| Crystal | System | Method | Remark | Result |
|---|---|---|---|---|
| AlHMe2 adsorbed on bare Ru(0001) | coverage 0.99 per nm², intact | vdW-DF2 | at best metastable, as a reacted form is lower in r2SCAN+rVV10 | shortest Al-Ru bond length between adsorbate and surface 2.61 angstrom |
| Al(EtCp) adsorbed on Al-terminated RuAl(100) | - | rev-vdW-DF2 | - | minimum adsorbate–surface Al–Ru distance 2.34 angstrom; shortest Al(adsorbate)–Al(surface) bond length 2.87 angstrom; maximum C-C bond length within the adsorbate 1.53 angstrom; max. Al-C bond length (adsorbate) 2.30 angstrom |